When Mg$_{4}$GeSe$_{3}$S$_{2}$ [Cm, monoclinic] is calculated with HSE06 hybrid DFT, the theoretical bandgap energy is 1.5 eV.